Relaxed structures from a DFT study of Ga on Al's site near the interface of Al2O3 on Al0.25Ga0.75N(0001)

They can include metastable forms and reference structures, such as a clean host or a free molecule. Learned potentials proposed many of the starting structures, and made any amorphous part.

A periodic cell (Al70Ga57H4N75O79, charge -1, net moment 1 μB), relaxed in r2SCAN:
285
Lattice="11.4785 0 0 -0.4415 11.47 0 -0.3357 -0.4538 23.5157" pbc="T T T"
N 3.489 0.886 0.008
N 5.575 3.18 0.021
N 2.521 4.001 0.121
N 10.942 4.798 0.118
N 7.833 5.503 0.063
N 0.797 10.091 0.056
N 0.348 1.684 0.192
N 8.709 2.404 0.19
N 4.704 6.291 0.199
N 6.913 8.598 0.184
N 6.53 0.164 0.312
N 1.73 7.082 0.275
N 10.035 7.843 0.327
N 3.943 9.329 0.254
N 9.108 10.918 0.332
Al 5.169 1.461 0.722
Ga 2.175 2.177 0.723
Ga 7.333 3.736 0.702
Ga 10.477 3.01 0.756
Ga 4.315 4.464 0.765
Ga 1.215 5.257 0.811
Ga 9.56 6.001 0.816
Ga 6.53 6.768 0.784
Al 3.479 7.574 0.846
Ga 2.559 10.626 0.761
Ga 10.953 11.341 0.809
Al 8.274 0.708 0.89
Ga 0.35 8.354 0.854
Ga 8.66 9.088 0.906
Al 5.658 9.838 0.863
N 5.164 1.394 2.667
N 2.146 2.168 2.697
N 10.508 2.97 2.707
N 7.386 3.73 2.692
N 4.307 4.49 2.723
N 6.513 6.801 2.738
N 3.389 7.56 2.732
N 5.652 9.895 2.747
N 2.544 10.67 2.72
N 8.23 0.682 2.764
N 1.231 5.306 2.76
N 9.602 6.014 2.767
N 0.387 8.307 2.794
N 8.716 9.09 2.82
N 10.941 11.372 2.751
Al 6.492 0.184 3.345
Al 3.436 0.932 3.337
Ga 5.628 3.194 3.326
Ga 2.54 3.975 3.345
Ga 0.359 1.698 3.358
Ga 8.727 2.477 3.357
Ga 10.941 4.747 3.386
Ga 7.822 5.505 3.366
Ga 4.743 6.283 3.356
Al 1.675 7.046 3.378
Ga 10.062 7.807 3.388
Ga 6.943 8.581 3.411
Ga 3.861 9.365 3.35
Ga 0.801 10.116 3.4
Ga 9.157 10.891 3.399
N 6.515 0.178 5.244
N 3.401 0.895 5.254
N 0.307 1.721 5.317
N 8.779 2.476 5.316
N 5.64 3.213 5.284
N 2.54 3.976 5.298
N 10.922 4.704 5.346
N 7.804 5.545 5.319
N 4.791 6.315 5.314
N 1.66 7.036 5.276
N 10.029 7.838 5.339
N 3.834 9.387 5.302
N 0.822 10.127 5.346
N 6.984 8.561 5.362
N 9.166 10.836 5.351
Ga 8.28 0.68 5.93
Ga 5.17 1.429 5.907
Ga 2.094 2.191 5.948
Ga 7.41 3.732 5.922
Ga 4.315 4.506 5.895
Ga 9.601 6.025 5.927
Al 6.524 6.806 5.915
Ga 3.424 7.58 5.921
Ga 0.343 8.326 5.942
Al 8.729 9.085 5.936
Ga 5.627 9.868 5.92
Al 2.547 10.632 5.928
Ga 11.384 -0.082 5.966
Al 10.499 2.957 5.952
Ga 1.219 5.254 5.954
N 4.268 4.495 7.839
N 6.53 6.808 7.803
N 8.75 9.098 7.833
N 2.566 10.606 7.829
N -0.06 -0.05 7.926
N 8.282 0.706 7.891
N 5.158 1.445 7.86
N 2.056 2.228 7.93
N 10.495 2.902 7.864
N 7.438 3.698 7.878
N 1.251 5.224 7.932
N 9.616 6.011 7.871
N 3.43 7.625 7.875
N 0.345 8.316 7.893
N 5.582 9.876 7.87
Ga 5.627 3.235 8.445
Ga 4.755 6.299 8.419
Ga 6.96 8.618 8.446
Ga 6.5 0.192 8.507
Ga 3.393 0.921 8.515
Al 0.329 1.689 8.546
Al 8.747 2.447 8.468
Al 2.571 3.969 8.484
Ga 10.907 4.718 8.51
Ga 7.839 5.523 8.473
Ga 1.677 7.052 8.512
Ga 10.056 7.793 8.512
Al 3.854 9.378 8.476
Ga 0.806 10.095 8.541
Ga 9.192 10.885 8.505
N 4.767 6.279 10.341
N 8.777 2.465 10.355
N 5.605 3.269 10.385
N 2.657 3.978 10.397
N 7.812 5.536 10.425
N 6.936 8.697 10.383
N 3.855 9.415 10.376
N 6.462 0.204 10.473
N 3.369 0.888 10.49
N 0.302 1.683 10.499
N 10.876 4.693 10.486
N 1.692 7.028 10.491
N 10.06 7.759 10.463
N 0.851 10.045 10.51
N 9.214 10.883 10.455
Ga 7.407 3.715 10.922
Ga 1.235 5.198 10.892
Ga 5.124 1.512 11.035
Al 10.459 2.929 11.049
Al 4.384 4.563 10.989
Ga 6.503 6.864 10.962
Ga 3.493 7.597 10.979
Ga 8.747 9.106 11.004
Al 5.595 9.907 10.994
Ga 8.28 0.682 11.069
Ga 2.084 2.227 11.066
Al 2.553 10.598 11.117
Ga -0.06 -0.183 11.189
Ga 9.541 6.007 11.179
Ga 0.339 8.256 11.15
H 8.309 0.698 12.604
O 1.168 4.987 12.727
O 6.597 7.338 12.733
O 5.341 9.902 12.737
O 7.342 3.366 12.76
O 4.748 4.765 12.752
O 3.873 7.477 12.787
O 9.065 8.961 12.831
O 4.739 2.023 12.861
O 10.411 2.971 12.879
O 2.593 10.782 12.916
O 1.873 2.419 12.995
O 8.999 6.104 13.017
O -0.247 10.725 12.999
O 0.232 7.876 13.061
Al 5.696 3.39 13.628
Al 8.156 7.643 13.559
Al 8.768 2.847 13.75
Al 0.521 3.557 13.669
Al 5.321 8.286 13.7
Al 3.989 6.027 13.806
Al 0.837 6.371 13.786
Al 4.172 10.732 13.835
Al 10.574 9.19 13.949
Al 3.322 2.171 13.991
Al 1.145 11.158 14.187
O 8.691 1.279 14.631
O -0.364 5.352 14.603
O 2.405 6.168 14.66
O 5.551 0.395 14.824
O 4.142 3.551 14.843
Al 9.333 5.699 14.797
O 6.964 8.558 14.761
O 5.101 6.768 14.925
O 4.244 9.302 14.871
O 3.102 0.695 15.002
O 9.599 7.598 14.991
O 0.442 0.805 15.06
O 6.682 2.91 15.095
O 9.028 3.946 15.06
O 0.76 9.656 15.126
O 9.478 10.19 15.126
Al 10.171 0.443 15.26
Al 7.047 1.086 15.444
O 0.867 3.355 15.404
O 7.523 5.845 15.528
Al 8.003 9.542 15.85
Al 6.511 7.23 16.014
Al 7.498 4.134 16.186
Al -0.115 4.74 16.332
Al 4.514 0.755 16.357
Al 2.355 6.35 16.427
O 7.268 11.01 16.418
Al 0.556 1.929 16.553
Al 4.352 3.868 16.585
Al 4.032 9.03 16.561
O 2.518 8.098 16.737
O 10.313 1.275 16.785
O 9.745 5.692 16.82
Al 0.998 9.118 16.773
O 0.74 6.138 16.887
Al 9.651 7.474 16.903
O 6.152 1.342 17.047
O 7.988 8.165 16.983
O 3.816 2.271 17.125
O 5.93 4.425 17.229
O 5.314 7.949 17.224
O 3.27 5.116 17.292
O 10.816 8.774 17.291
O 3.955 10.663 17.299
O -0.211 3.406 17.545
O 8.486 3.7 17.672
Al 7.163 0.293 17.943
O 1.521 1.321 17.985
Al 9.611 2.384 17.954
O 1.579 9.808 18.359
Al 9.073 5.253 18.555
O 8.491 1.106 18.657
Al 3.246 2.236 18.798
O 9.726 7.134 18.862
Al 5.067 7.587 18.946
Al 10.274 9.195 18.967
Al 1.523 -0.087 19.096
Al 5.879 4.556 19.05
O 5.902 10.702 19.091
O 2.087 3.596 19.198
Al 2.926 5.215 19.243
O 8.681 10.011 19.185
Al 4.086 10.575 19.22
O -0.628 10.913 19.157
Al 0.266 3.377 19.335
O 4.642 5.928 19.305
O 3.744 8.735 19.259
O 1.693 6.563 19.358
O 3.4 0.531 19.468
O 10.564 2.06 19.478
O 4.751 3.216 19.515
O 10.645 4.858 19.471
Al 1.95 8.367 19.523
Al 9.859 0.383 19.553
O 7.513 5.149 19.557
Al -0.178 6.578 19.685
Al 7.113 9.602 19.72
O 6.494 8.012 19.807
O 0.126 8.431 19.944
O 1.579 -0.349 21.01
O 6.631 1.926 21.124
O 0.533 3.54 21.215
O 3.037 5.033 21.171
O 3.978 10.528 21.189
O 9.345 0.475 21.277
O 2.047 8.584 21.344
O 3.38 2.206 21.422
Al 5.193 2.853 21.404
O 8.925 3.831 21.444
O 5.787 4.673 21.408
Al 3.175 0.377 21.547
Al 7.578 5.071 21.505
O 10.821 6.291 21.452
O 7.232 9.677 21.492
O 8.012 6.855 21.601
O 4.815 7.558 21.593
O 10.021 9.18 21.613
Al 0.47 9.513 21.625
Al 10.586 4.476 21.728
Ga 8.293 2.018 21.776
Al 2.221 3.558 21.759
Al 4.46 5.811 21.85
Al 6.615 7.998 21.758
Al 3.665 8.922 21.908
Al 9.627 7.452 22.017
Al 8.752 10.372 22.033
H -0.001 1.205 22.686
H 6.223 -0.309 22.802
H 1.358 6.649 22.77

A periodic cell (Al70Ga57H4N75O79, charge +1, net moment 1 μB), relaxed in r2SCAN:
285
Lattice="11.4785 0 0 -0.4415 11.47 0 -0.3357 -0.4538 23.5157" pbc="T T T"
N 3.479 0.894 0.006
N 5.569 3.186 0.027
N 2.521 4.005 0.111
N 10.932 4.803 0.116
N 0.791 10.101 0.056
N 0.339 1.693 0.193
N 8.704 2.412 0.187
N 4.697 6.3 0.221
N 6.908 8.605 0.195
N 6.526 0.175 0.307
N 1.717 7.087 0.273
N 10.03 7.849 0.334
N 3.936 9.335 0.251
N 9.105 10.92 0.33
N 7.817 5.516 0.459
Al 5.155 1.462 0.722
Ga 2.169 2.184 0.719
Ga 7.302 3.667 0.747
Ga 10.475 3.015 0.766
Ga 4.306 4.468 0.775
Ga 1.22 5.257 0.805
Ga 2.554 10.634 0.756
Ga 10.949 11.347 0.808
Al 8.273 0.705 0.889
Ga 9.642 6.033 0.883
Ga 6.457 6.842 0.865
Al 3.46 7.586 0.85
Ga 0.351 8.372 0.856
Ga 8.658 9.1 0.918
Al 5.645 9.855 0.863
N 5.16 1.402 2.665
N 2.141 2.175 2.693
N 10.504 2.978 2.71
N 7.382 3.728 2.721
N 4.303 4.497 2.729
N 3.38 7.567 2.734
N 5.648 9.904 2.746
N 2.541 10.676 2.716
N 10.938 11.378 2.748
N 8.229 0.689 2.761
N 1.228 5.309 2.754
N 9.615 6.025 2.812
N 6.496 6.821 2.792
N 0.381 8.315 2.792
N 8.712 9.097 2.827
Al 6.489 0.194 3.346
Al 3.431 0.937 3.335
Ga 5.611 3.195 3.341
Ga 2.534 3.978 3.347
Ga 0.358 1.701 3.359
Ga 8.732 2.473 3.373
Ga 10.953 4.744 3.407
Ga 7.82 5.516 3.384
Ga 4.719 6.289 3.379
Al 1.667 7.052 3.381
Ga 10.065 7.829 3.412
Ga 6.939 8.608 3.436
Ga 3.855 9.372 3.353
Ga 0.8 10.124 3.4
Ga 9.156 10.899 3.403
N 6.513 0.184 5.241
N 3.398 0.9 5.249
N 0.306 1.725 5.311
N 8.778 2.479 5.32
N 5.636 3.218 5.287
N 2.535 3.98 5.295
N 7.804 5.549 5.325
N 4.782 6.318 5.323
N 1.655 7.039 5.274
N 10.028 7.847 5.349
N 3.832 9.391 5.299
N 0.819 10.131 5.341
N 9.165 10.843 5.348
N 10.923 4.707 5.353
N 6.982 8.572 5.373
Ga 8.277 0.682 5.933
Ga 5.167 1.43 5.908
Ga 2.092 2.193 5.946
Ga 7.408 3.736 5.926
Ga 4.309 4.509 5.9
Ga 9.602 6.03 5.932
Al 6.521 6.812 5.919
Ga 3.417 7.588 5.924
Ga 0.344 8.332 5.947
Al 8.728 9.094 5.946
Ga 5.622 9.876 5.925
Al 2.544 10.636 5.926
Ga 11.383 -0.079 5.965
Al 10.501 2.958 5.957
Ga 1.22 5.259 5.96
N 4.268 4.496 7.833
N 6.53 6.81 7.801
N 8.751 9.101 7.835
N 2.564 10.607 7.823
N -0.061 -0.051 7.918
N 8.283 0.707 7.886
N 5.158 1.445 7.853
N 2.056 2.228 7.919
N 10.498 2.904 7.86
N 7.438 3.7 7.872
N 1.252 5.227 7.928
N 9.617 6.014 7.867
N 3.429 7.626 7.87
N 0.347 8.317 7.889
N 5.581 9.878 7.867
Ga 5.626 3.236 8.439
Ga 4.755 6.301 8.415
Ga 6.959 8.62 8.445
Ga 6.502 0.193 8.504
Ga 3.393 0.921 8.507
Al 0.33 1.687 8.541
Al 8.749 2.449 8.464
Al 2.572 3.968 8.479
Ga 10.907 4.72 8.507
Ga 7.838 5.526 8.469
Ga 1.678 7.054 8.51
Ga 10.057 7.796 8.51
Al 3.853 9.38 8.474
Ga 0.806 10.097 8.538
Ga 9.193 10.887 8.506
N 8.781 2.465 10.344
N 4.766 6.278 10.332
N 5.606 3.267 10.371
N 2.656 3.975 10.384
N 7.813 5.536 10.413
N 6.938 8.695 10.377
N 3.856 9.413 10.368
N 6.466 0.202 10.463
N 3.369 0.885 10.473
N 0.305 1.677 10.486
N 10.88 4.695 10.477
N 1.695 7.028 10.48
N 10.063 7.76 10.452
N 0.849 10.045 10.5
N 9.214 10.885 10.45
Ga 7.409 3.714 10.906
Ga 1.241 5.197 10.883
Ga 5.127 1.507 11.014
Al 10.464 2.927 11.037
Al 4.385 4.559 10.978
Ga 6.503 6.86 10.955
Ga 3.495 7.597 10.972
Ga 8.747 9.107 10.997
Al 5.596 9.904 10.988
Ga 8.282 0.687 11.064
Ga 2.086 2.224 11.053
Ga 0.341 8.256 11.14
Al 2.553 10.597 11.106
Ga -0.06 -0.185 11.185
Ga 9.544 6.008 11.162
H 8.317 0.708 12.6
O 7.345 3.355 12.735
O 4.755 4.757 12.737
O 1.195 4.981 12.712
O 6.597 7.329 12.723
O 5.34 9.898 12.728
O 4.743 1.998 12.834
O 3.873 7.471 12.776
O 9.066 8.958 12.819
O 10.423 2.963 12.862
O 2.593 10.78 12.901
O 1.87 2.403 12.975
O 9.012 6.106 12.992
O 0.243 7.87 13.039
O -0.246 10.72 12.99
Al 8.157 7.638 13.543
Al 5.696 3.368 13.595
Al 8.773 2.824 13.72
Al 0.53 3.555 13.654
Al 5.322 8.284 13.689
Al 3.999 6.022 13.792
Al 0.858 6.369 13.765
Al 4.17 10.727 13.826
Al 10.575 9.178 13.938
Al 3.322 2.137 13.958
Al 1.149 11.143 14.176
O 8.706 1.271 14.63
O -0.341 5.338 14.576
O 2.417 6.163 14.654
O 6.97 8.555 14.746
O 5.557 0.382 14.816
O 4.124 3.522 14.799
Al 9.356 5.693 14.763
O 5.105 6.764 14.919
O 4.243 9.295 14.86
O 3.112 0.673 14.988
O 9.029 3.944 15.012
O 9.624 7.597 14.964
O 0.457 0.792 15.061
O 6.685 2.885 15.053
O 0.77 9.64 15.114
O 9.485 10.182 15.119
Al 10.184 0.433 15.254
Al 7.054 1.074 15.43
O 0.881 3.344 15.393
O 7.541 5.849 15.507
Al 8.003 9.544 15.832
Al 6.52 7.227 15.995
Al 7.503 4.122 16.113
Al 4.522 0.743 16.343
Al -0.081 4.73 16.304
Al 2.366 6.35 16.419
O 7.268 11.004 16.412
Al 0.564 1.921 16.545
Al 4.304 3.847 16.523
Al 4.044 9.026 16.549
O 2.532 8.095 16.747
O 10.33 1.258 16.787
O 9.774 5.693 16.76
Al 1.012 9.116 16.764
O 0.752 6.132 16.885
Al 9.667 7.483 16.861
O 6.152 1.338 17.038
O 8.004 8.165 16.964
O 3.808 2.259 17.111
O 5.898 4.407 17.111
O 5.331 7.951 17.221
O 3.262 5.096 17.287
O 10.828 8.775 17.281
O 3.96 10.656 17.299
O -0.205 3.407 17.537
O 8.493 3.69 17.61
Al 7.157 0.281 17.933
Al 9.607 2.371 17.932
O 1.526 1.334 18.004
Al 9.119 5.252 18.43
O 1.579 9.806 18.363
O 8.484 1.101 18.647
Al 3.211 2.22 18.77
O 9.723 7.102 18.824
Al 5.826 4.55 18.875
Al 5.077 7.589 18.937
Al 10.285 9.213 18.942
Al 1.525 -0.091 19.102
O 5.907 10.683 19.091
O 2.085 3.593 19.224
Al 2.93 5.211 19.241
O 8.688 10.003 19.202
Al 4.087 10.568 19.213
O -0.63 10.926 19.158
Al 0.256 3.375 19.329
O 4.657 5.921 19.275
O 3.749 8.725 19.276
O 7.471 5.18 19.352
O 1.688 6.55 19.37
O 3.402 0.531 19.472
O 10.538 2.074 19.483
O 4.763 3.248 19.505
O 10.616 4.846 19.468
Al 1.946 8.358 19.519
Al 9.848 0.388 19.552
Al -0.19 6.575 19.669
Al 7.117 9.58 19.718
O 6.508 7.98 19.824
O 0.11 8.426 19.935
O 1.576 -0.348 21.013
O 6.628 1.946 21.1
Al 7.58 5.099 21.111
O 0.52 3.557 21.22
O 3.086 5.022 21.176
O 3.978 10.529 21.193
O 9.325 0.481 21.281
O 2.034 8.58 21.343
O 3.398 2.213 21.42
Al 5.194 2.878 21.373
O 10.8 6.293 21.441
Al 3.179 0.381 21.538
O 8.854 3.903 21.471
O 5.875 4.711 21.491
O 7.239 9.645 21.497
O 4.812 7.554 21.605
O 10.009 9.162 21.627
Al 0.464 9.511 21.62
Al 2.224 3.56 21.74
Al 10.567 4.492 21.719
O 7.979 6.76 21.659
Ga 8.269 2.017 21.778
Al 6.6 7.983 21.771
Al 4.486 5.813 21.875
Al 3.654 8.922 21.899
Al 9.612 7.439 22.026
Al 8.749 10.367 22.028
H -0.01 1.214 22.687
H 6.211 -0.303 22.797
H 1.351 6.661 22.767

A periodic cell (Al70Ga57H4N75O79), relaxed in r2SCAN:
285
Lattice="11.4785 0 0 -0.4415 11.47 0 -0.3357 -0.4538 23.5157" pbc="T T T"
N 3.487 0.89 0.016
N 5.576 3.182 0.034
N 2.522 4.003 0.125
N 10.943 4.799 0.12
N 7.834 5.505 0.071
N 0.797 10.095 0.063
N 0.348 1.686 0.199
N 8.711 2.407 0.195
N 4.705 6.294 0.205
N 6.914 8.599 0.189
N 6.531 0.167 0.317
N 1.729 7.084 0.28
N 10.036 7.844 0.331
N 3.942 9.332 0.257
N 9.109 10.92 0.336
Al 5.17 1.463 0.726
Ga 2.176 2.182 0.723
Ga 7.333 3.738 0.703
Ga 10.477 3.013 0.757
Ga 4.316 4.467 0.766
Ga 1.215 5.258 0.809
Ga 9.562 6.003 0.815
Ga 6.531 6.771 0.785
Al 3.48 7.576 0.847
Ga 2.56 10.628 0.761
Ga 10.952 11.342 0.809
Al 8.275 0.71 0.891
Ga 0.349 8.357 0.854
Ga 8.661 9.091 0.906
Al 5.658 9.84 0.863
N 5.164 1.397 2.673
N 2.145 2.171 2.7
N 10.509 2.973 2.71
N 7.388 3.732 2.697
N 4.308 4.492 2.727
N 6.514 6.803 2.741
N 3.39 7.562 2.735
N 5.653 9.896 2.75
N 2.545 10.672 2.723
N 8.232 0.684 2.767
N 1.231 5.307 2.762
N 9.604 6.015 2.769
N 0.387 8.309 2.796
N 8.717 9.092 2.821
N 10.942 11.374 2.753
Al 6.493 0.187 3.345
Al 3.436 0.935 3.337
Ga 5.629 3.196 3.325
Ga 2.54 3.978 3.344
Ga 3.861 9.367 3.349
Ga 0.359 1.7 3.357
Ga 8.727 2.478 3.357
Ga 10.943 4.75 3.385
Ga 7.823 5.508 3.364
Ga 4.744 6.286 3.354
Al 1.675 7.048 3.378
Ga 10.062 7.808 3.386
Ga 6.943 8.583 3.41
Ga 0.802 10.118 3.398
Ga 9.157 10.893 3.397
N 6.515 0.181 5.245
N 3.4 0.898 5.255
N 0.308 1.724 5.316
N 8.779 2.478 5.316
N 5.639 3.216 5.283
N 2.538 3.978 5.298
N 10.922 4.707 5.345
N 7.806 5.547 5.317
N 4.79 6.316 5.312
N 1.66 7.037 5.276
N 10.03 7.84 5.337
N 3.834 9.389 5.301
N 0.821 10.129 5.345
N 9.167 10.84 5.349
N 6.984 8.564 5.36
Ga 8.28 0.682 5.928
Ga 5.17 1.431 5.905
Ga 2.094 2.193 5.946
Ga 7.41 3.735 5.92
Ga 4.314 4.508 5.892
Ga 9.601 6.027 5.924
Al 6.525 6.808 5.913
Ga 3.424 7.583 5.918
Ga 0.343 8.328 5.939
Al 8.73 9.087 5.933
Ga 5.627 9.87 5.917
Al 2.547 10.634 5.926
Ga 11.385 -0.08 5.963
Al 10.5 2.959 5.95
Ga 1.218 5.256 5.952
N 4.268 4.497 7.834
N 6.532 6.809 7.8
N 8.751 9.099 7.829
N 2.565 10.609 7.827
N -0.06 -0.049 7.922
N 8.284 0.708 7.887
N 5.158 1.447 7.856
N 2.056 2.229 7.925
N 10.496 2.905 7.862
N 7.438 3.701 7.874
N 1.25 5.227 7.929
N 9.616 6.013 7.866
N 3.431 7.625 7.87
N 0.346 8.317 7.888
N 5.583 9.877 7.866
Ga 5.627 3.238 8.441
Ga 4.756 6.301 8.416
Ga 6.961 8.62 8.443
Ga 6.5 0.194 8.504
Ga 3.394 0.924 8.513
Al 0.329 1.69 8.545
Al 8.748 2.449 8.467
Al 2.572 3.971 8.481
Ga 10.906 4.721 8.508
Ga 7.838 5.525 8.47
Ga 1.677 7.055 8.508
Ga 10.056 7.795 8.509
Al 3.854 9.38 8.473
Ga 0.806 10.097 8.538
Ga 9.193 10.886 8.503
N 4.767 6.281 10.335
N 8.777 2.466 10.352
N 5.604 3.272 10.379
N 2.654 3.982 10.391
N 7.812 5.537 10.419
N 6.937 8.699 10.378
N 3.855 9.416 10.37
N 9.214 10.885 10.449
N 6.46 0.207 10.466
N 3.368 0.892 10.484
N 0.303 1.684 10.495
N 10.876 4.697 10.48
N 1.693 7.031 10.483
N 10.061 7.761 10.456
N 0.85 10.047 10.504
Ga 7.406 3.716 10.92
Ga 1.236 5.202 10.891
Ga 5.124 1.516 11.031
Al 10.459 2.931 11.048
Al 4.384 4.564 10.987
Ga 6.503 6.866 10.961
Ga 3.495 7.6 10.977
Ga 8.747 9.108 11.003
Al 5.595 9.909 10.992
Ga 8.279 0.684 11.069
Ga 2.085 2.231 11.067
Ga 0.339 8.259 11.146
Al 2.553 10.601 11.114
Ga -0.061 -0.182 11.187
Ga 9.54 6.01 11.175
H 8.309 0.685 12.603
O 4.747 4.767 12.747
O 1.169 4.993 12.721
O 6.6 7.341 12.728
O 5.339 9.906 12.733
O 7.342 3.368 12.754
O 3.874 7.478 12.78
O 9.069 8.96 12.825
O 4.738 2.026 12.852
O 10.411 2.977 12.874
O 2.593 10.784 12.909
O 1.873 2.426 12.989
O 9.006 6.106 13.007
O 0.236 7.877 13.049
O -0.245 10.729 12.992
Al 5.696 3.391 13.626
Al 8.16 7.645 13.558
Al 0.518 3.567 13.671
Al 5.324 8.291 13.699
Al 8.766 2.85 13.751
Al 3.992 6.031 13.804
Al 0.841 6.376 13.785
Al 4.17 10.736 13.835
Al 10.576 9.192 13.949
Al 3.321 2.172 13.988
Al 1.145 11.159 14.186
O 8.693 1.28 14.624
O -0.359 5.35 14.596
O 2.409 6.171 14.656
O 5.553 0.4 14.82
O 4.145 3.551 14.838
Al 9.338 5.701 14.794
O 6.968 8.562 14.756
O 5.105 6.772 14.921
O 4.245 9.306 14.868
O 3.104 0.693 14.994
O 9.606 7.599 14.984
O 0.443 0.804 15.061
O 6.688 2.913 15.088
O 9.033 3.949 15.058
O 0.757 9.652 15.12
O 9.478 10.192 15.121
Al 10.171 0.446 15.261
Al 7.05 1.088 15.441
O 0.868 3.356 15.403
O 7.527 5.85 15.519
Al 8.003 9.547 15.848
Al 6.514 7.233 16.012
Al 7.502 4.139 16.183
Al -0.112 4.744 16.332
Al 4.518 0.758 16.356
Al 2.358 6.355 16.425
O 7.271 11.015 16.418
Al 0.556 1.932 16.554
Al 4.351 3.871 16.581
Al 4.035 9.034 16.559
O 2.521 8.103 16.735
O 10.312 1.282 16.784
O 9.748 5.694 16.817
Al 0.998 9.118 16.771
O 0.74 6.147 16.878
Al 9.653 7.475 16.902
O 6.154 1.347 17.043
O 7.991 8.167 16.979
O 3.816 2.273 17.121
O 5.93 4.431 17.222
O 5.316 7.951 17.223
O 3.269 5.118 17.292
O 10.815 8.778 17.291
O 3.956 10.667 17.299
O -0.207 3.412 17.548
O 8.487 3.705 17.672
Al 7.163 0.297 17.942
O 1.523 1.326 17.989
Al 9.611 2.387 17.955
O 1.577 9.81 18.359
Al 9.074 5.256 18.556
O 8.491 1.109 18.66
Al 3.242 2.236 18.792
O 9.727 7.13 18.862
Al 5.068 7.59 18.945
Al 5.88 4.558 19.041
Al 10.276 9.203 18.965
Al 1.524 -0.084 19.097
O 5.902 10.707 19.092
O 2.09 3.597 19.206
Al 2.926 5.219 19.244
O 8.682 10.014 19.196
Al 4.086 10.578 19.219
O -0.627 10.919 19.16
Al 0.268 3.376 19.337
O 4.643 5.93 19.307
O 3.744 8.737 19.266
O 1.69 6.565 19.358
O 3.398 0.534 19.473
O 10.563 2.063 19.48
O 4.755 3.217 19.515
O 10.643 4.856 19.485
Al 1.948 8.369 19.524
Al 9.858 0.387 19.556
O 7.512 5.148 19.56
Al -0.179 6.581 19.689
Al 7.111 9.606 19.723
O 6.493 8.015 19.811
O 0.122 8.434 19.948
O 1.578 -0.345 21.016
O 6.63 1.925 21.135
O 0.534 3.536 21.222
O 3.036 5.038 21.177
O 3.978 10.532 21.195
O 9.346 0.481 21.284
O 2.044 8.586 21.348
O 3.387 2.209 21.431
Al 5.193 2.858 21.397
O 5.786 4.673 21.419
Al 3.176 0.38 21.547
O 8.922 3.83 21.452
Al 7.576 5.072 21.503
O 10.821 6.294 21.458
O 7.231 9.68 21.497
O 8.011 6.855 21.607
O 4.816 7.559 21.601
O 10.023 9.184 21.624
Al 0.469 9.516 21.626
Al 10.586 4.477 21.72
Ga 8.292 2.019 21.779
Al 2.224 3.56 21.758
Al 6.615 8 21.757
Al 4.46 5.813 21.852
Al 3.664 8.924 21.907
Al 9.626 7.455 22.019
Al 8.75 10.374 22.034
H 0 1.208 22.693
H 6.223 -0.306 22.806
H 1.357 6.652 22.775
